Simulation summary

| Crystal | Symmetry | Method | Volume [Å³ per atom] |
|---|---|---|---|
| WPt2SSe5 | P3m1 | LDA | 19.6 |